Computed values

Crystal; Symmetry; Functional; abs. cross section per particle volume (small sphere in water, 400–700 nm) [μm²/μm³]; abs. cross section per particle volume (small sphere in water, 700–1350 nm) [μm²/μm³]
Sr2LaZn3; Cmmm; r²SCAN; 29; 6.5
Cu2 Mg8 Zn1; Immm; r²SCAN; 8.0; 3.2
Mg1 Pd5 Pt6; Immm; r²SCAN; 13; 2.5
P2 Ru3 Sc3 Si1; P-62m; r²SCAN; 11; 4.8
Ag3 Au8 Sr3; Immm; r²SCAN; 30; 5.1
Ag1 Al1; P4/nmm; r²SCAN; 9.3; 3.6
Pd3 Pt1 Sr4; Pmm2; r²SCAN; 21; 6.9
Fe6 Ge6 Mn1; P6/mmm; r²SCAN; 15; 4.8